## CdI$_4$InLi (space group Pnma)
r²SCAN results
modulus of elasticity in shear: 8 GPa
Young's modulus: 19 GPa

## B$_2$S$_4$Sr (space group R$\bar{3}$)
r²SCAN results
modulus of elasticity in shear: 11 GPa
Young's modulus: 29 GPa

## Mg$_6$N$_9$NbSb$_2$ (space group C2/m)
r²SCAN+rVV10 results
modulus of elasticity in shear: 137 GPa
Young's modulus: 327 GPa

## Ge$_3$Ni$_{16}$Si$_4$Ta$_6$ (space group I4/mmm)
r²SCAN results
modulus of elasticity in shear: 118 GPa
Young's modulus: 304 GPa

## IrMgTaZn (space group F$\bar{4}$3m)
r²SCAN results
modulus of elasticity in shear: 65.1 GPa
Young's modulus: 174 GPa

## Al$_{23}$GdO$_{48}$Si$_6$ (space group Pm)
r²SCAN results
modulus of elasticity in shear: 112 GPa
Young's modulus: 283 GPa

## LuNiSi$_2$ (space group Cmcm)
r²SCAN results
modulus of elasticity in shear: 69 GPa
Young's modulus: 178 GPa

## ordered In$_{1.5}$Al$_{0.5}$S$_3$ (space group R3)
r²SCAN results
modulus of elasticity in shear: 33 GPa
Young's modulus: 87 GPa

## CaNi$_{48}$Rh$_{15}$ (space group P$\bar{6}$m2)
r²SCAN results
modulus of elasticity in shear: 64 GPa
Young's modulus: 175 GPa

## Si4CS6 (space group F-43m)
r²SCAN+rVV10 results
modulus of elasticity in shear: 59 GPa
Young's modulus: 142 GPa

## Hf$_3$MgN$_4$ (space group Pm$\bar{3}$m)
r²SCAN results
modulus of elasticity in shear: 191 GPa
Young's modulus: 461 GPa

## Ir8Zn4GaSi3 (space group P4/mmm)
r²SCAN results
modulus of elasticity in shear: 87 GPa
Young's modulus: 233 GPa

## RuSiV (space group Pnma)
r²SCAN results
modulus of elasticity in shear: 101 GPa
Young's modulus: 260 GPa

## Ru$_2$TiV$_2$ (space group I4/mmm)
r²SCAN results
modulus of elasticity in shear: 104 GPa
Young's modulus: 273 GPa

## CdPb$_2$S$_3$ (space group P3m1)
r²SCAN+rVV10 results
modulus of elasticity in shear: 27 GPa
Young's modulus: 71 GPa

## Ru3CoPr2Si4 (space group P-4m2)
r²SCAN results
modulus of elasticity in shear: 88 GPa
Young's modulus: 218 GPa

## BaGeLi$_2$S$_4$ (space group I$\bar{4}$2m)
r²SCAN results
modulus of elasticity in shear: 23 GPa
Young's modulus: 58 GPa

## ordered K$_{0.5}$Li$_{0.5}$C (space group Pmmn)
r²SCAN results
modulus of elasticity in shear: 16 GPa
Young's modulus: 40 GPa

## CeCoSi$_2$ (space group Cmcm)
r²SCAN results
modulus of elasticity in shear: 72 GPa
Young's modulus: 181 GPa

## AgO$_7$S$_2$ (space group C2/c)
r²SCAN results
modulus of elasticity in shear: 7 GPa
Young's modulus: 17 GPa

## F$_5$H$_2$NSc$_2$ (space group C2)
r²SCAN results
modulus of elasticity in shear: 28 GPa
Young's modulus: 62 GPa

## BO$_2$Tl (space group P4$_1$)
r²SCAN results
modulus of elasticity in shear: 14 GPa
Young's modulus: 34 GPa

## Cu$_4$Dy$_2$Mg$_2$S$_9$Sr$_2$ (space group C2/m)
r²SCAN results
modulus of elasticity in shear: 31 GPa
Young's modulus: 80 GPa

## Bi$_3$Lu$_5$S$_{12}$ (space group C2)
r²SCAN+rVV10 results
modulus of elasticity in shear: 31 GPa
Young's modulus: 78 GPa

## LiNiSn (space group F$\bar{4}$3m)
r²SCAN results
modulus of elasticity in shear: 20 GPa
Young's modulus: 56 GPa

## FK$_2$ (space group P6$_3$/mmc)
r²SCAN results
modulus of elasticity in shear: 4 GPa
Young's modulus: 11 GPa

## As4S3 (space group P21/m)
r²SCAN+rVV10 results
modulus of elasticity in shear: 6 GPa
Young's modulus: 16 GPa

## B$_{15}$Co$_{16}$ (space group Cm)
r²SCAN results
modulus of elasticity in shear: 146 GPa
Young's modulus: 376 GPa

## Ca4Sn3Te7 (space group R-3m)
r²SCAN+rVV10 results
modulus of elasticity in shear: 26 GPa
Young's modulus: 66 GPa

## NbAu7 (space group Fm-3m)
r²SCAN results
modulus of elasticity in shear: 21 GPa
Young's modulus: 61 GPa

## FeGaPd$_2$ (space group I4/mmm)
r²SCAN results
modulus of elasticity in shear: 38 GPa
Young's modulus: 107 GPa

## MgCu2SiTe4 (space group Pmn21)
r²SCAN+rVV10 results
modulus of elasticity in shear: 22 GPa
Young's modulus: 58 GPa